Simulation summary

At the r2SCAN+rVV10 level, UNI (space group P4/nmm) shows an I quadrupolar coupling magnitude of 38.4 MHz and a highest-frequency I NQR line of 11.5 MHz.

According to r2SCAN meta-GGA, TaZr$_{4}$Sc$_{3}$N$_{8}$ (space group R-3m) has a Ta quadrupolar coupling magnitude of 209 MHz and a highest-frequency Ta NQR line of 44.7 MHz.

At the r2SCAN meta-GGA level, Hf2MoB6 (space group P6/mmm) shows a Mo quadrupolar coupling magnitude of 0.901 MHz, a highest-frequency Mo NQR line of 0.270 MHz, a boron electric field gradient (V$_{zz}$) of -0.39 ×10²¹ V/m², a B quadrupolar asymmetry parameter η$_{Q}$ of 0.22, a B quadrupolar coupling magnitude of 0.380 MHz and a highest-frequency B NQR line of 0.192 MHz.

According to r2SCAN meta-GGA, MoRbO$_{2}$F$_{3}$ (space group Imma) has a Mo quadrupolar coupling magnitude of 3.52 MHz, a highest-frequency Mo NQR line of 1.04 MHz, an oxygen electric field gradient (V$_{zz}$) of 5.94 ×10²¹ V/m², an O quadrupolar asymmetry parameter η$_{Q}$ of 0.08, an O quadrupolar coupling magnitude of 3.68 MHz and a highest-frequency O NQR line of 1.10 MHz.

According to r2SCAN+rVV10, BaLi$_{2}$Br$_{4}$ (space group I-42d) has a Ba quadrupolar coupling magnitude of 30.9 MHz, a highest-frequency Ba NQR line of 15.5 MHz, a bromine electric field gradient (V$_{zz}$) of 7.99 ×10²¹ V/m², a Br quadrupolar asymmetry parameter η$_{Q}$ of 0.69, a Br quadrupolar coupling magnitude of 59.6 MHz and a highest-frequency Br NQR line of 32.1 MHz.

At the r2SCAN meta-GGA level, Al$_{2}$Ca$_{6}$N (space group I4/mmm) shows a N quadrupolar coupling magnitude of 0.071 MHz and a highest-frequency N NQR line of 0.053 MHz.

According to r2SCAN+rVV10, C$_{3}$H$_{5}$ClCu$_{2}$N$_{4}$S (space group C2/c) has a Cl quadrupolar coupling magnitude of 6.08 MHz and a highest-frequency Cl NQR line of 3.41 MHz.

At the r2SCAN meta-GGA level, Am$_{3}$GaNiS$_{7}$ (space group P6$_{3}$) shows a Ga quadrupolar coupling magnitude of 4.23 MHz and a highest-frequency Ga NQR line of 2.12 MHz.